At the BLYP level, monoclinic WPtPd$_{2}$Si$_{4}$ in Pm shows a density of electronic states g(E) within roughly 0.2 eV on either side of the Fermi level of 0.462 states/eV per atom.
According to PBEsol, tetragonal ThCu$_{2}$Pb$_{2}$ in P4/nmm (lattice parameters set to ThCu$_{2}$Sn$_{2}$ values) has a density of electronic states g(E) within roughly 0.2 eV on either side of the Fermi level of 0.270 states/eV per atom.
According to PBE+D3(BJ), monoclinic TaPtAs$_{2}$I$_{2}$ in Pm has a density of electronic states g(E) within roughly 0.2 eV on either side of the Fermi level of 0.405 states/eV per atom.
At the PBE+D3(BJ) level, hexagonal FeB$_{3}$N$_{4}$ in P$\bar{6}$m2 shows a density of electronic states g(E) within roughly 0.2 eV on either side of the Fermi level of 0.176 states/eV per atom.